Simulation summary

compound & symmetry & system & theory & result \\
\hline
Ni$_2$B & Pnma & neutral Ni vacancy (15-fold site), supercell of 24 atoms & r2SCAN+rVV10 & N(E) within ~0.4 eV of E$_F$ 0.534 states/eV per atom \\
NbV$_2$Ir$_5$ & Amm2 & - & LDA & N(E) within ~0.4 eV of E$_F$ 0.824 states/eV per atom \\
PoGa$_2$Se$_4$(100) slab & I4/m & film 11.3 angstroms in thickness & LDA & calculated smallest valence-to-conduction band gap at the same k-point 1.000 eV \\
NbMoSn$_2$S$_8$ & Pmm2 & Ti atom occupying a Sn lattice site (site 2 of 2), 1/4 substitution & rVV10 & N(E) within ~0.4 eV of E$_F$ 0.539 states/eV per atom \\
PdSn & - & (110) film, about 10 Å thick & HISS & calculated E$_{gap}$ 0.00 eV \\
Ba$_5$Ag$_2$Sn & Fmmm & Pb atom occupying an Ag lattice site, 1/8 substitution & r²SCAN & cell parameter a 12.75 angstrom; b-axis lattice constant 12.93 angstrom; unit-cell parameter c 16.14 angstrom; mean dopant–nearest-neighbour distance 3.149 angstrom; relative change in mean atomic volume 1.122 % \\
HfAs & R3m & neutral As vacancy (site 2 of 2), supercell of 28 atoms & HISS & N(E) within ~0.4 eV of E$_F$ 0.249 states/eV per atom \\
BaSn$_2$Te$_3$ & P$\bar{3}$m1 & - & GGA-PBEsol & heat of formation -0.74 eV atom⁻¹ \\